Computed values

| Crystal | Symmetry | Method | Theoretical band gap [eV] |
|---|---|---|---|
| ordered Al<sub>0.5</sub>Ga<sub>0.5</sub>N | P-3m1 | GGA-PBEsol | 1.66 |